First-principles data

1. ordered CsCl0.5I0.5(11-20) (R-3m), 10.0 Å thick film: SCAN E_vac − E_CBM 0.91 eV
2. B2 FeCo(110), 6.0 Å thick film: DFT (PBE) DOS within ~0.2 eV of E_F 0.748 states/eV per atom, spin polarization P close to the Fermi level -58.87 %, largest on-site spin moment 2.887 μ_B
3. ordered BaSi0.75Ge0.25O3 (P1): DFT (r2SCAN) effective mass of electrons 0.50 m₀
4. Pd2TeS3 (P21): DFT (PBE) ΔH_f -0.13 eV atom⁻¹
5. covellite CuS: TPSS DOS within ~0.4 eV of E_F 0.308 states/eV per atom
6. Sb6STe8 (C2/m), two-dimensional crystal, 2-layer stack: DFT (LDA) E_vac − E_CBM 4.40 eV
7. ZrHf2S2Se4 (Cm), Cl atom occupying a Se lattice site (Cl_Se) (site 4 of 4), substituted fraction x = 1/12: SevenNet-0+D3(BJ) (machine-learned potential) substitutional energy -0.95 eV
8. PtNi3Al4 (Cmmm), (100) surface, 11.6 Å film: MACE-MPA-0 (machine-learned potential) γ_surf 1.93 J m⁻²
9. MoReS3Se (Pm), Cl substituting for S (site 3 of 6), 16.7% Cl: PBE+D3(BJ) a-axis lattice constant 5.449 Å, cell parameter along the b axis 3.123 Å, cell length c 12.75 Å, average distance from the dopant site to its 3 nearest neighbors 2.726 Å, lattice volume change on a per-atom basis 2.491 %
10. SnTiHf2S8 (Cm): PET-OMat-S+D3(BJ) (machine-learned potential) average volume per atom 21.1 Å^3/atom
11. Ta2O5 (Pbam): DFT (PBEsol) (remark: doubtful: it includes the strain energy of another functional's geometry) ΔH_f -2.84 eV atom⁻¹; vs expt.: Ta2O5 (phase not stated): formation enthalpy = -2090 kJ/mol, or -3.094 eV/atom (298 K)
12. HfC (P6_3/mmc), neutral Hf vacancy defect (v_Hf), C-rich environment, 32 atoms per supercell: SevenNet-l3i5 (machine-learned potential) defect formation enthalpy ΔH_f 6.76 eV